First-principles data

Pt_Mo defect in a free-standing 2H-MoSe2 monolayer was studied in r2SCAN+rVV10 (remark: not checked against measurements), where its formation energy when neutral (from fcc Pt and bcc Mo) equals 3.89 eV. Within HSE06, (Nb_MoV_S) pair in suspended monolayer 2H-MoS2 (remark: a lower bound, as the guest's own compounds aren't counted; not checked against measurements) is found to have a formation energy when neutral (Mo-rich, with Nb from bcc Nb) of 0.82 eV and a formation energy when neutral (S-rich, with Nb from bcc Nb) of -0.64 eV. Within rev-vdW-DF2, Re substituting for W in free-standing monolayer WSi2N4 (remark: depends on the cell's size; not checked against measurements) is found to have a formation energy when neutral (from hcp Re and bcc W) of 2.56 eV. Al adatom on free-standing monolayer GaSe was studied in r2SCAN+rVV10 (remark: not checked against measurements), where its formation energy when neutral (from fcc Al) equals 2.91 eV. N on S's site in free-standing monolayer WS2 (2H) under 2% biaxial compression was studied in HSE06 (remark: not checked against measurements), where its formation energy when neutral (from N2 gas and α-S) equals 1.93 eV. Within r2SCAN+rVV10, Se on Te's site in free-standing monolayer 2H-MoTe2 (remark: not checked against measurements) is found to have a formation energy when neutral (from solid Se and solid Te) of -0.63 eV. Within rev-vdW-DF2, Si_BV_N in an unsupported honeycomb BN monolayer (h-BN) (remark: a lower bound, as the guest's own compounds aren't counted; not checked against measurements) is found to have a formation energy when neutral (B-rich, with Si from diamond-structure Si) of 4.62 eV and a formation energy when neutral (N-rich, with Si from diamond-structure Si) of 4.62 eV. Pt adatom on a freestanding 1T-phase PtSe2 monolayer was studied in HSE06 (remark: a hybrid suits the metal reservoir poorly; not checked against measurements), where its formation energy when neutral (from fcc Pt) equals 2.19 eV, its formation energy when neutral (Pt-rich) equals 2.19 eV and its formation energy when neutral (Se-rich) equals 3.74 eV. Within r2SCAN+rVV10, a vacancy of Bi in free-standing monolayer BiOCl (remark: the same atoms are lower as another defect; not checked against measurements) is found to have a formation energy when neutral (from solid Bi) of 7.21 eV. Within HSE06, V_S in free-standing monolayer SnS (puckered) (remark: not checked against measurements) is found to have a formation energy when neutral (from α-S) of 2.21 eV, a formation energy when neutral (Sn-rich) of 1.40 eV and a formation energy when neutral (S-rich) of 2.21 eV. Hf_Se defect in a free-standing 2H-WSe2 monolayer was studied in r2SCAN+rVV10 (remark: a lower bound, as the guest's own compounds aren't counted; not checked against measurements), where its formation energy when neutral (W-rich, with Hf from hcp Hf) equals 2.25 eV and its formation energy when neutral (Se-rich, with Hf from hcp Hf) equals 3.06 eV. substitutional defect Bi_S in an unsupported 1T-HfS2 sheet one monolayer thick was studied in r2SCAN+rVV10 (remark: a lower bound, as the guest's own compounds aren't counted; not checked against measurements), where its formation energy when neutral (Hf-rich, with Bi from solid Bi) equals 1.10 eV and its formation energy when neutral (S-rich, with Bi from solid Bi) equals 3.71 eV.